Computed values

AlInSbP [Cm, no. 8] | PET-OMat-S+D3(BJ) (machine-learned potential) | GH 29.65 GPa | VRH-averaged elastic modulus E 76.17 GPa | highest zone-center phonon frequency of the computed cell 409.2 cm-1 | mixing enthalpy with respect to R3m InAlSb2 and R3m InAlP2 15.65 meV/atom
NiFeB [Fmmm, no. 69], (110) surface, 5.3 Å thick | PET-OMat-S (machine-learned potential) | E_surf 2.40 J m-2
GeO2 [C2/m], V substituting for Ge (5-fold site), 1 in 12 | DFT-r2SCAN (remark: doubtful: it includes the strain energy of another functional's geometry) | energy of substitution -2.99 eV
ScSb3Te6, sheet | DFT-PBEsol | E_vac − E_CBM 4.29 eV
Mo2S2TeSe [P3m1, no. 156], neutral Mo-on-Se antisite (site 2 of 2), supercell size: 36 atoms | rev-vdW-DF2 | mean radial shift ⟨Δr⟩ of the defect's first neighbours (negative if inward) -0.117 Å | maximum atomic displacement in the host lattice 0.119 Å
Ti2HfCN2 [I4/mmm], Pb substituting for Ti, 1 in 10 | PW91 (remark: doubtful: it includes the strain energy of another functional's geometry) | energy of substitution 7.86 eV
SnNbS3Se [P3m1, no. 156] | PBE+D3(BJ) | second-order elastic constant C33 45.15 GPa | second-order elastic constant C44 13.36 GPa
Al4NiTi [Amm2, no. 38] | DFT-PBEsol | atomic volume 14.4 Å^3/atom
VTaC2 [R-3m, no. 166], (10-10) surface, 3.5 Å thick | DFT-PBEsol | E_surf 3.06 J m-2
wurtzite AlN, (11-20) surface, 11.0 Å thick | DFT-PBEsol | ionization potential (IP) 5.85 eV; vs experiment: AlN (P63mc): ionisation energy = 9.5 eV (air-exposed epitaxial film, unchanged after sputter and anneal, synchrotron ARUPS)
rock salt MgTe, (001) surface, 14.9 Å thick | DFT-PBE | E_surf 0.23 J m-2
InTe, thin film exposing the (110) face, with a thickness of about 13 Å | DFT-PBEsol | electronic density of states near the Fermi level (within about 0.2 eV) 0.491 states/eV per atom
BiAgS2 [R-3m, no. 166], (11-20) surface, 8.1 Å thick | PW91 | ionization potential (IP) 4.84 eV
InGaAl2S6 [Cm] | DFT-PBE | calculated E_gap 1.59 eV
Sn2InCuO6 [R3, no. 146] | DFT-PBE | electronic density of states near the Fermi level (within about 0.4 eV) 0.161 states/eV per atom
ordered Si0.5Ge0.5 [P21, no. 4], neutral H interstitial defect, supercell size: 32 atoms | DFT-HSE06 | calculated widest gap in the density of states around EF 0.624 eV | calculated highest occupied to lowest unoccupied eigenvalue gap 0.000 eV; vs experiment: Si0.5Ge0.5 (alloy, amorphous): optical gap = 1.45 eV (film, hydrogenated a-Si,Ge:H, about 50 at.% Ge, glow discharge, Tauc plot)
ZnCdMg2S4 [Pm, no. 6], P on the S site (next to 3 Mg and 1 Zn), site fraction 1/16 | DFT-PBEsol | maximum site-projected spin moment 0.269 μB
scheelite-type TcKO4 | revPBE | E_form -1.75 eV atom⁻¹; vs experiment: formation enthalpy = -1035.1 kJ/mol, or -1.788 eV/atom (298 K)
Mo2SSe2Te [P3m1, no. 156], Sb on the Mo site (next to 3 S and 3 Te), with 12.5% antimony | PBE+D3(BJ) | length of lattice vector a 3.330 Å | cell parameter along the c axis 12.94 Å | average of the 6 shortest interatomic distances from the doping site 2.818 Å | atomic volume change ΔΩ/Ω0 3.502 %
FeTi2S4 [C2/m], (001) surface, 5.1 Å film | DFT-PBE (remark: doubtful) | electron work function 5.11 eV
TiNbMo2 [Imm2], (010) surface, 6.6 Å film | r2SCAN+rVV10 | electron work function 4.67 eV
Ge-IV, (110) surface, H-passivated thin film, t = 7.5 Å | DFT-PBE | calculated E_gap 0.52 eV
RbCsSe [P4/nmm, no. 129], (100) surface, 11.5 Å thick | PW91 | ionization potential (IP) 2.70 eV
ordered Ba0.5Sr0.5O [P4/mmm, no. 123] | WC | atomic volume 19.1 Å^3/atom
Ga2In4P3As3 [Cm, no. 8] | DFT-r2SCAN (remark: doubtful: it includes the strain energy of another functional's geometry) | E_form -0.39 eV atom⁻¹
Al4P3As [R3m], neutral P vacancy (site 2 of 6), 48-atom cell, from the pure elements | DFT-PBEsol | defect formation enthalpy ΔHf 4.01 eV
ordered Si0.5Sn0.5 [P3m1, no. 156], (11-20) surface, H-passivated thin film, t = 4.3 Å | DFT-PBE | E_vac − E_CBM 3.23 eV
ordered Mg0.5Zn0.5O [Cmmm, no. 65], (100) surface, 11.6 Å thick | DFT-PBEsol | E_surf 2.96 J m-2
Cd2HgS2Se [P3m1, no. 156], (11-20) surface, 4.2 Å thick | PBE+D3(BJ) (remark: doubtful: it includes the strain energy of another functional's geometry) | E_surf 0.39 J m-2
ordered Hf0.4Zr0.6N [C2/m, no. 12], neutral H interstitial defect, supercell size: 30 atoms | DFT-PBEsol | electronic density of states near the Fermi level (within about 0.4 eV) 0.304 states/eV per atom
cubic perovskite MoBaO3, neutral missing O atom, pure-element reservoirs, 40-atom supercell | DFT-PBE (remark: doubtful) | defect formation enthalpy ΔHf 5.63 eV
WTe2, freestanding sheet | DFT-PBE | E_vac − E_CBM 3.48 eV